Simulation summary

| compound | symmetry | functional | remark | result |
|---|---|---|---|---|
| Ho7Rh3 | P6_3mc, hexagonal | DFT (r2SCAN) | metallic, and in good metals electrons carry most of the heat | Pugh ratio (K/G) 2.89; longitudinal wave velocity 3.11 km s⁻¹; transverse elastic wave velocity vt 1.51 km s⁻¹; average sound speed v_avg 1.70 km s⁻¹; Debye characteristic temperature 173 K; κL,min 0.40 W/m-K |
| KCu3S2 | C2/m, monoclinic | DFT (r2SCAN) | - | stiffness coefficient c44 21.2 GPa; stiffness coefficient c55 18.4 GPa; stiffness coefficient c66 15.8 GPa; stiffness coefficient c15 -4.3 GPa; stiffness coefficient c25 4.7 GPa; stiffness coefficient c35 4.5 GPa |